HSE06+D3(BJ) run on AlSbSe4 (space group C2/m, #12), V_Se^{0} center (next to 2 Al and 1 Sb), relative to the pure elements, supercell of 36 atoms (remark: doubtful: it includes the strain energy of another functional's geometry) finished: ΔE_f = 0.00 eV
BEEF-vdW run on La2Ag4ZnGa3 (space group P-4m2), neutral Zn-on-Ag antisite (site 2 of 3), 30-atom cell, from the pure elements (remark: doubtful: it includes the strain energy of another functional's geometry) finished: ΔE_f = -0.38 eV
PET-OMat-S (machine-learned potential) run on CaPt3B (space group P-31m, #162), Ca_i^{0} center, relative to the pure elements, supercell of 30 atoms finished: ΔE_f = 3.74 eV
DFT-r2SCAN run on Zr2InSn (space group P4/mmm, #123), Sn_In^{0} center, relative to the pure elements, supercell of 32 atoms finished: ΔE_f = 0.06 eV
PET-OMAD-S (machine-learned potential) run on K3Ta2PbO9 (space group P-3m1, #164), V_K^{0} center (site 2 of 2), relative to the pure elements, supercell of 30 atoms finished: ΔE_f = 4.98 eV
DFT (LDA) run on RbK3Cu2As2 (space group Pm, #6), V_As^{0} center (8-fold site), relative to the pure elements, supercell of 32 atoms (remark: doubtful: it includes the strain energy of another functional's geometry) finished: ΔE_f = 3.69 eV
r2SCAN+SOC run on NbSiSe (space group P4/nmm, #129), V_Nb^{0} center, relative to the pure elements, supercell of 48 atoms (remark: doubtful: it includes the strain energy of another functional's geometry) finished: ΔE_f = 2.49 eV
DFT-PBEsol run on LaAuGa2 (space group R-3m), neutral Ga-on-Au antisite, 32-atom cell, from the pure elements finished: ΔE_f = 0.42 eV
DFT-PBEsol run on Ag2MnSbSe4 (space group Pmn21), neutral Sb vacancy, 32-atom cell, from the pure elements finished: ΔE_f = 1.18 eV
PET-OMat-S (machine-learned potential) run on Pd7ZnAs2Te2 (space group I4/mmm, #139), V_Pd^{0} center (10-fold site), relative to the pure elements, supercell of 24 atoms finished: ΔE_f = 1.46 eV
PET-OMat-S (machine-learned potential) run on YScRhPt (space group P4mm), neutral Sc vacancy, 32-atom cell, from the pure elements finished: ΔE_f = 3.11 eV
DFT-PBEsol run on LaYIn6 (space group P-6m2, #187), V_In^{0} center (site 1 of 2), relative to the pure elements, supercell of 24 atoms finished: ΔE_f = 1.25 eV
DFT-PBEsol run on Ga3Al2As3Sb2 (space group Imm2, #44), As_i^{0} center, relative to the pure elements, supercell of 30 atoms finished: ΔE_f = 2.40 eV
PET-MAD-S 1.6 (machine-learned potential) run on Pt5PbSi (space group P4/mmm, #123), Pt_Si^{0} center, relative to the pure elements, supercell of 28 atoms finished: ΔE_f = 3.88 eV
DFT (LDA) run on KNaTa2O6 (space group Amm2, #38), Na_K^{0} center, relative to the pure elements, supercell of 40 atoms (remark: doubtful: it includes the strain energy of another functional's geometry) finished: ΔE_f = 0.57 eV
DFT (LDA) run on BaNbAs (space group P4/nmm), neutral O interstitial, 24-atom cell, from the pure elements (remark: doubtful: it includes the strain energy of another functional's geometry) finished: ΔE_f = -4.12 eV
r2SCAN+SOC run on Nb4W2RuCu (space group R-3m), neutral Nb vacancy (next to 3 Cu, 1 Ru and 4 W), 32-atom cell, from the pure elements (remark: doubtful: it includes the strain energy of another functional's geometry) finished: ΔE_f = 3.54 eV
mBEEF run on NbCo4Al5 (space group P4/mmm, #123), V_Nb^{0} center, relative to the pure elements, supercell of 40 atoms (remark: doubtful: it includes the strain energy of another functional's geometry) finished: ΔE_f = 1.93 eV
DFT-HSE06 run on LaAuSTe (space group Pbcm, #57), V_Au^{0} center, relative to the pure elements, supercell of 32 atoms (remark: doubtful: it includes the strain energy of another functional's geometry) finished: ΔE_f = 0.85 eV
MACE-MPA-0 (machine-learned potential) run on CaNi3Si2 (space group P6/mmm, #191), Ni_Si^{0} center, relative to the pure elements, supercell of 36 atoms finished: ΔE_f = 1.15 eV
SevenNet-0 (machine-learned potential) run on V12RuGe3 (space group Pmmm, #47), Ge_V^{0} center (site 1 of 5), relative to the pure elements, supercell of 32 atoms finished: ΔE_f = 0.20 eV
DFT-PBEsol run on Fe3PtPdNi3 (space group P4mm, #99), Pt_Pd^{0} center, relative to the pure elements, supercell of 32 atoms finished: ΔE_f = -0.52 eV
vdW-DF2 run on W2SSe3 (space group P3m1), neutral Se-on-S antisite (site 2 of 2), 48-atom cell, from the pure elements (remark: doubtful: it includes the strain energy of another functional's geometry) finished: ΔE_f = 0.83 eV
MS-PBEl run on CaLa4Te5 (space group I4/mmm), neutral La-on-Te antisite (next to 4 Ca and 2 La), 50-atom cell, from the pure elements (remark: doubtful: it includes the strain energy of another functional's geometry) finished: ΔE_f = 6.04 eV